DFT results

## Al_4 on hydroxylated α-Al₂O₃(0001) (15.3 bridging OH nm⁻²), most stable three-dimensional or standing geometry
r²SCAN+rVV10 results
remark: may include a change of the surface itself
shortest Al-Al bond length in the cluster: 2.49 Å
distance to the nearest surface O atom: 1.94 Å
Q_Bader of the cluster: 0.41 e
Hirshfeld net spin population N↑ − N↓ of the cluster: 0.0 μ_B
adhesion energy of the cluster to the support, without cluster relaxation energy (positive = attractive): 3.04 eV

## Al6 cluster on Ti(0001), most stable flat-lying geometry
DFT-PBEsol results
remark: the program warned about an electronic state; the slab's magnetism may be an artefact
shortest Al-Al bond length in the cluster: 2.68 Å
distance to the nearest surface Ti atom: 2.70 Å
Hirshfeld net spin population N↑ − N↓ of the cluster: 0.0 μ_B
adhesion energy of the cluster to the support, without cluster relaxation energy (positive = attractive): 13.59 eV

## a 6-atom Al cluster on bare GaN(10-10), lowest flat-lying form
r²SCAN+rVV10 results
remark: the flat form isn't level
shortest Al-Al bond length in the cluster: 2.63 Å
distance to the nearest surface N atom: 1.89 Å
Hirshfeld net spin population N↑ − N↓ of the cluster: 0.0 μ_B
adhesion energy of the cluster to the support, without cluster relaxation energy (positive = attractive): 13.84 eV

## supported Al_2 cluster on bare NiAl(110), most stable flat-lying geometry
r²SCAN+rVV10 results
shortest Al-Al bond length in the cluster: 2.62 Å
distance to the nearest surface Ni atom: 2.38 Å
Q_Bader of the cluster: 1.54 e
Hirshfeld net spin population N↑ − N↓ of the cluster: 0.0 μ_B
adhesion energy of the cluster to the support, without cluster relaxation energy (positive = attractive): 5.66 eV

## a 6-atom Al cluster on bare β-Si3N4(0001), lowest heaped or upright form
r²SCAN+rVV10 results
remark: the surface is metastable, as it has a lower form
shortest Al-Al bond length in the cluster: 2.50 Å
distance to the nearest surface N atom: 1.87 Å
Hirshfeld net spin population N↑ − N↓ of the cluster: 0.0 μ_B
adhesion energy of the cluster to the support, without cluster relaxation energy (positive = attractive): 17.28 eV

## a 6-atom Al cluster on Ta(110), lowest flat-lying form
r²SCAN+rVV10 results
shortest Al-Al bond length in the cluster: 2.69 Å
distance to the nearest surface Ta atom: 2.68 Å
Q_Bader of the cluster: 0.14 e
Hirshfeld net spin population N↑ − N↓ of the cluster: 0.0 μ_B
adhesion energy of the cluster to the support, without cluster relaxation energy (positive = attractive): 15.11 eV

## a 2-atom Al cluster on TiN(111), with a full layer of O in the places of the next N, lowest flat-lying form
r²SCAN+rVV10 results
remark: an idealized termination
shortest Al-Al bond length in the cluster: 2.91 Å
distance to the nearest surface O atom: 1.83 Å
Q_Bader of the cluster: 3.57 e
Hirshfeld net spin population N↑ − N↓ of the cluster: 0.0 μ_B
adhesion energy of the cluster to the support, without cluster relaxation energy (positive = attractive): 5.48 eV

## Al_5 cluster on the clean W-terminated WC(0001) surface, most stable flat-lying geometry
r²SCAN+rVV10 results
shortest Al-Al bond length in the cluster: 2.62 Å
distance to the nearest surface W atom: 2.64 Å
Q_Bader of the cluster: 1.93 e
Hirshfeld net spin population N↑ − N↓ of the cluster: 0.0 μ_B
adhesion energy of the cluster to the support, without cluster relaxation energy (positive = attractive): 12.90 eV